First-principles data

Crystal	Method	Remark	Result
Gd deposited on ZnTe(110)	r2SCAN with HSE06 band edges	this method failed a lab check: a barrier's change between two contacts on one III–V crystal; this method failed a lab check: a barrier's change between two nitrides or other such compounds on Si or Ge; 4f levels left out	electron barrier height 0.70 eV; hole barrier height 1.26 eV
NbPd3(112)/zinc-blende BN(110) stack	r2SCAN+rVV10 with HSE06 band edges	this method failed a lab check: a barrier's change between two metals on one substrate	electron barrier height 2.94 eV; hole barrier height 2.85 eV
NiSi2 deposited on Si(110), with As segregated at the interface	r2SCAN with HSE06 band edges	this method failed its lab check	electron barrier height 0.25 eV; hole barrier height 0.87 eV
TiAl(101)/AlF3(10−10) interface	r2SCAN+rVV10 with HSE06 band edges	-	electron barrier height 2.95 eV